First-principles data

formula; symmetry; case; method; remark; result
Os₂Hf Laves phase; -; -; GGA-PBE; -; density of states within about 0.4 eV of the Fermi level 0.894 states/eV per atom
Na3LiB4O8; P1; -; SevenNet-l3i5 (machine-learned potential); -; "shear modulus (Hill average) 19.38 GPa; Young's modulus (Hill average) 50.37 GPa; highest zone-centre vibration of the computed cell 1423 cm⁻¹; Poisson's ratio (Hill average) 0.300; longitudinal speed of sound in a polycrystal 5.790 km/s; transverse speed of sound in a polycrystal 3.097 km/s"
Mn2GaAlSn2; P4mm; neutral Sn vacancy (next to 4 Al, 1 Ga and 4 Mn), 24-atom cell, from the pure elements; WC; doubtful: it includes the strain energy of another functional's geometry; formation energy 2.4 eV
ZrSiC₂; R3m; In incorporated on the Si sublattice, 1 in 7; r²SCAN; doubtful; "net spin moment of the cell 0.330 μB; largest spin moment on one atom 0.016 μB"
TaNbCN; Cm; (010) surface, 9.0 Å film; GGA-PBE; -; work function 4.2 eV
AgRbCs₂F₆; Fm3̄m; neutral Ag vacancy, 40-atom cell, from the pure elements; GGA-PBEsol; doubtful; formation energy 4.8 eV
RbCs₅Cl₆; P3̄m1; -; MACE-MPA-0 (machine-learned potential); -; lowest optical phonon at the zone centre (negative if imaginary) 21.68 cm⁻¹
CuO; -; sheet; GGA-PBE; -; work function 4.8 eV